First-principles data

At the LDA on r2SCAN+rVV10 geometries level, S dopant on the N sublattice at the (10-10)-plane 180° domain wall in wurtzite AlN (zigzag inversion domain wall IDB*, defect charge +1, one defect in every 93 Å² of wall plane, wall held planar throughout its motion) (remark: not checked against measurements; uncorrected for its images' field, which can attract the wall) shows an energy barrier for the domain wall to step through the defect in the easier direction of 3.267 eV, a migration barrier for the domain-wall step through the defect, harder direction of 3.467 eV, an overall energy barrier for the domain wall to pass the defect, easier direction of 3.507 eV and an Ea for domain-wall motion past the defect (overall, hard direction) of 3.580 eV.